[r2SCAN] ordered Na0.8Li0.2F (C2/m, monoclinic): theoretical density = 2.84 g/cm3, E_compound − E_competing phases = 29 meV/atom, cohesive energy = 3.99 eV per atom
[r2SCAN] Ag6Cr2O9 (R-3, rhombohedral): theoretical density = 6.15 g/cm3, E_compound − E_competing phases = 36 meV/atom, cohesive energy = 3.88 eV per atom
[r2SCAN] UIrSn (P-62m): theoretical density = 14.16 g/cm3, E_compound − E_competing phases = -112 meV/atom, cohesive energy = 5.95 eV per atom, density of states at the Fermi level = 0.77 per eV per atom
[r2SCAN] Zr2FeP2 (P6_3/mmc, hexagonal), nonmagnetic calculation: theoretical density = 6.28 g/cm3, cohesive energy = 5.66 eV per atom, density of states at the Fermi level = 0.394 per eV per atom
[r2SCAN] Mn2ZrN4 (Fd-3m, cubic): theoretical density = 5.61 g/cm3, E_compound − E_competing phases = 138 meV/atom, cohesive energy = 5.27 eV per atom
[r2SCAN+U] CeBe3Ta4O12 (P-1, triclinic): theoretical density = 8.74 g/cm3, density of states at the Fermi level = 0.076 per eV per atom
[PBE] ScTi2Al (Cmcm, orthorhombic): theoretical density = 3.80 g/cm3, E_compound − E_competing phases = 72 meV/atom, cohesive energy = 4.73 eV per atom, density of states at the Fermi level = 1.45 per eV per atom
[r2SCAN] Na2TlAs (Fm-3m): theoretical density = 5.71 g/cm3, E_compound − E_competing phases = 51 meV/atom, cohesive energy = 2.13 eV per atom
[r2SCAN+U] Fe2VO4 (Cm, monoclinic): theoretical density = 4.98 g/cm3, E_compound − E_competing phases = 49 meV/atom
[r2SCAN] CaSn2Cl6 (Amm2, orthorhombic): theoretical density = 3.43 g/cm3, E_compound − E_competing phases = 19 meV/atom, cohesive energy = 3.48 eV per atom
[r2SCAN] Sc2Ir4PtAlB2 (P4/mbm, tetragonal): theoretical density = 13.62 g/cm3, cohesive energy = 6.78 eV per atom, density of states at the Fermi level = 0.197 per eV per atom
[r2SCAN+rVV10] Y2BiO3Br3 (P2_1/m, monoclinic): theoretical density = 6.09 g/cm3, E_compound − E_competing phases = -12 meV/atom, cohesive energy = 5.31 eV per atom
[r2SCAN+U] BaFe3TiO7 (P312, trigonal): theoretical density = 4.78 g/cm3
[r2SCAN] CaAg (Pm-3m, cubic): theoretical density = 4.91 g/cm3, E_compound − E_competing phases = 30 meV/atom, cohesive energy = 2.75 eV per atom, density of states at the Fermi level = 0.78 per eV per atom
[r2SCAN] Zr4Co2In5 (P2/m): theoretical density = 7.86 g/cm3, E_compound − E_competing phases = -8 meV/atom, cohesive energy = 4.42 eV per atom, density of states at the Fermi level = 0.34 per eV per atom
[PBE] La4SbSe3 (Pm-3m): theoretical density = 6.27 g/cm3, E_compound − E_competing phases = 14 meV/atom, cohesive energy = 5.24 eV per atom, density of states at the Fermi level = 0.56 per eV per atom
[r2SCAN+U] Ti8O11 (P1, triclinic): theoretical density = 4.39 g/cm3
[r2SCAN] EuFe2Si2 (I4/mmm): theoretical density = 6.57 g/cm3, cohesive energy = 4.55 eV per atom, density of states at the Fermi level = 0.75 per eV per atom
[r2SCAN] Cs2NaSb (F-43m, cubic): theoretical density = 4.14 g/cm3, cohesive energy = 1.74 eV per atom
[r2SCAN] BaCu2Te2 (I4/mmm, tetragonal), nonmagnetic calculation: theoretical density = 6.66 g/cm3, cohesive energy = 3.69 eV per atom
[r2SCAN] Heusler CeAu2In: theoretical density = 11.94 g/cm3, cohesive energy = 4.03 eV per atom, density of states at the Fermi level = 0.58 per eV per atom
[r2SCAN] TiW4C5 (R-3m), no spin: theoretical density = 13.68 g/cm3, cohesive energy = 7.78 eV per atom, density of states at the Fermi level = 0.19 per eV per atom
[r2SCAN] Ti8CoOs3 (P4/mmm, tetragonal): theoretical density = 9.26 g/cm3, E_compound − E_competing phases = 52 meV/atom, cohesive energy = 6.00 eV per atom, density of states at the Fermi level = 0.95 per eV per atom
[r2SCAN] Fe3PtC (Pm-3m, cubic): theoretical density = 10.78 g/cm3, E_compound − E_competing phases = 189 meV/atom, cohesive energy = 5.44 eV per atom, density of states at the Fermi level = 0.63 per eV per atom